With r2SCAN meta-GGA, we obtain for an O atom (bonded to 2 Ga and 1 Zn; 3.12 Å from the defect) at an O vacancy (charge +2; the missing O was bonded to 1 Ga and 2 Zn; nearest metals Zn at 1.9 Å, Ga at 2.4 Å, Zn at 2.5 Å, Ga at 2.8 Å and Zn at 3.6 Å) in amorphous In-Ga-Zn-O (In:Ga:Zn = 1:3:6) (remark: not checked against measurements; a learned potential made the glass; without the cell's charged background, about 0.2 eV higher per unit of positive charge; with the core hole its sign may differ) an initial-state O 1s core-level binding energy shift relative to the O average in the defect-free film of 0.20 eV and a defect-induced initial-state shift in the O 1s binding energy of the same atom of 0.04 eV.
Calculations on an O atom (bonded to 3 In; 3.89 Å from the defect) at interstitial H (charge +1; as a hydroxyl; nearest metals Ga at 2.4 Å, In at 2.7 Å, In at 2.8 Å, Ga at 2.9 Å and Zn at 3.0 Å) in amorphous In-Ga-Zn oxide (In:Ga:Zn = 2:1:1) with r2SCAN meta-GGA (remark: not checked against measurements; a learned potential made the glass; without the cell's charged background, about 0.2 eV higher per unit of positive charge; with the core hole its sign may differ) yield an initial-state O 1s core-level binding energy shift relative to the O average in the defect-free film of 0.04 eV and a defect-induced initial-state shift in the O 1s binding energy of the same atom of 0.23 eV.
With r2SCAN meta-GGA, we obtain for an O atom (bonded to 2 In and 2 Ga; 2.73 Å from the defect) at an O vacancy (charge +2; the missing O was bonded to 1 In and 2 Ga; nearest metals Ga at 2.3 Å, Ga at 2.3 Å, Ga at 2.6 Å, Ga at 2.8 Å and In at 3.1 Å) in amorphous In-Ga oxide (In:Ga = 1:1) (remark: not checked against measurements; a learned potential made the glass; without the cell's charged background, about 0.2 eV higher per unit of positive charge; with the core hole its sign may differ) an initial-state O 1s core-level binding energy shift relative to the O average in the defect-free film of 0.33 eV and a defect-induced initial-state shift in the O 1s binding energy of the same atom of 0.22 eV.
With r2SCAN meta-GGA, we obtain for an O atom (bonded to 1 In, 1 Ga and 2 Zn; 3.97 Å from the defect) at interstitial H (charge +1; as a hydroxyl; nearest metals Ga at 2.5 Å, Zn at 2.5 Å, Zn at 2.5 Å, Zn at 2.6 Å and Zn at 2.9 Å) in amorphous In-Ga-Zn-O (In:Ga:Zn = 1:1:4) (remark: not checked against measurements; a learned potential made the glass; without the cell's charged background, about 0.2 eV higher per unit of positive charge; with the core hole its sign may differ) an initial-state O 1s core-level binding energy shift relative to the O average in the defect-free film of 0.35 eV and a defect-induced initial-state shift in the O 1s binding energy of the same atom of 0.25 eV.